Simulation summary

Calculations on the reaction MoF6 → MoF5* + F* on aminated monoclinic HfO2(001) with 3.8 × 10¹⁴ cm⁻² bridging NH2 and 3.8 × 10¹⁴ cm⁻² bridging OH (supercell area of 1.06 nm²) with HSE06-D3(BJ)//r2SCAN+rVV10 (remark: not checked against measurements; other bonds change too; the slab has a lower form) yield a ΔE, separated reactants → adsorbed products of -2.17 eV.